First-principles data

- Li₅AgIn₄Al₂Te₁₂ (space group C2): Meep, on r2SCAN with the gap of HSE06 ER of the wire-grid polarizer (WGP) at 248 nm 57.8 dB, wire-grid transmission for the passed polarisation at 248 nm 41 %
- SrLaBi3Nb2O11Te (space group P21), gap: HSE06, wavelength: 248, period: 100, width: 30, height: 150: Meep, on r2SCAN with the gap of HSE06 ER of the wire-grid polarizer (WGP) at 248 nm 48.7 dB, wire-grid transmission for the passed polarisation at 248 nm 42 %
- Bi2FeCrO6 (space group R3): Meep, on r2SCAN with the gap of HSE06 ER of the wire-grid polarizer (WGP) at 248 nm 14.8 dB, wire-grid transmission for the passed polarisation at 248 nm 55 %
- VW₇ (space group Im3̄m): Meep, on r2SCAN+rVV10 ER of the wire-grid polarizer (WGP) at 248 nm 38.2 dB, wire-grid transmission for the passed polarisation at 248 nm 47 %
- CaLaAgSe₂S (space group Cmcm): Meep, on r2SCAN with the gap of HSE06 ER of the wire-grid polarizer (WGP) at 248 nm 51.4 dB, wire-grid transmission for the passed polarisation at 248 nm 41 %
- Re₂RuB₆ (space group Cmcm): Meep, on r2SCAN ER of the wire-grid polarizer (WGP) at 248 nm 40.8 dB, wire-grid transmission for the passed polarisation at 248 nm 39 %
- Sc₂Zr₃N₆ (space group C2/m): Meep, on r2SCAN with the gap of HSE06 ER of the wire-grid polarizer (WGP) at 248 nm 28.2 dB, wire-grid transmission for the passed polarisation at 248 nm 47 %
- Pd₂ThS₄ (space group I4₁/a), gap: HSE06, wavelength: 248, period: 100, width: 30, height: 150: an index that was given by hand (remark: with an index that was given by hand) ER of the wire-grid polarizer (WGP) at 248 nm 53.7 dB, wire-grid transmission for the passed polarisation at 248 nm 41 %, n (film, λ = 248 nm) 2.79, film extinction coefficient at 248 nm 1.67
- Bi4WO8Te (space group P-42m): Meep, on r2SCAN with the gap of HSE06 ER of the wire-grid polarizer (WGP) at 248 nm 35.4 dB, wire-grid transmission for the passed polarisation at 248 nm 44 %
- Ti₆TaV₃O₂₂ (space group P1): Meep, on r2SCAN+U with the gap of HSE06 ER of the wire-grid polarizer (WGP) at 248 nm 48.9 dB, wire-grid transmission for the passed polarisation at 248 nm 39 %
- 2H-LiNbS₂: Meep, on r2SCAN with the gap of HSE06 ER of the wire-grid polarizer (WGP) at 248 nm 44.2 dB, wire-grid transmission for the passed polarisation at 248 nm 30 %
- delafossite CuCoO₂, gap: HSE06, wavelength: 248, period: 100, width: 30, height: 150: an index that was given by hand (remark: with an index that was given by hand) ER of the wire-grid polarizer (WGP) at 248 nm 52.3 dB, wire-grid transmission for the passed polarisation at 248 nm 41 %, n (film, λ = 248 nm) 2.82, film extinction coefficient at 248 nm 1.53